DFT results

Pb<sub>2</sub>ZrTiO<sub>6</sub> (No. 99), biaxially strained by +1.2% in the (001) plane by PBEsol -> strain energy E<sub>s</sub> 2.177 meV per atom, average in-plane stress (tensile positive) 2.219 GPa
GeSi<sub>3</sub>C<sub>6</sub> (No. 8), biaxially strained by -1% in the (001) plane by MACE-MPA-0 (machine-learned potential) (remark: doubtful: it relaxed to a cell whose proportions differ from the given one's by over 8%) -> strain energy E<sub>s</sub> 1.318 meV per atom, average in-plane stress (tensile positive) -2.069 GPa